Simulation summary

ordered Ge0.5Si0.5O2 in Cmmm (uniaxially strained by -2% along [100]) was studied in PBEsol, where its static dielectric constant equals 12. Zn3SSe2 in I-4m2 (under uniaxial strain of -3% in the [001] direction, other dimensions fixed) was studied in MACE-MPA-0 (machine-learned potential) (remark: without LO-TO splitting), where its highest zone-center phonon equals 285 cm-1. CsLiSnN2 in P-4m2 (+0.5% biaxial strain in the (001) plane) was studied in PBEsol, where its electron effective mass equals 0.20 m_e. Al6Sb5As in Pm was studied in PBEsol, where its mean distance from the Sb site to its 4 nearest neighbours equals 2.660 Å. SiC in P63mc (+0.5% biaxial strain in the (0001) plane) was studied in HSE06@PBE (remark: doubtful: the k-mesh, or the interpolation on it, may be too coarse), where its calculated band gap equals 2.9 eV. When unstrained SiC (4H, P63mc) is measured, the band gap is 3.27 eV (indirect). Within GFN1-xTB (tight binding), 1T-TiSe2 (pressure: 3 GPa) (remark: doubtful: it relaxed to a cell whose proportions differ from the given one's by over 8%) is found to have a density of states within about 0.2 eV of the Fermi level of 0.745 states/eV per atom and a mean Fermi velocity of 1.034 10⁵ m/s. GeBi4Te7 in P-3m1 was studied in GFN1-xTB (tight binding) (remark: without LO-TO splitting), where its highest zone-center phonon equals 194 cm-1. Within PET-OMAD-S (machine-learned potential), ordered Hf0.2Ti0.8N in R-3m ((0001) biaxial strain, ε = +1%) is found to have a volume of 10 Å³/atom.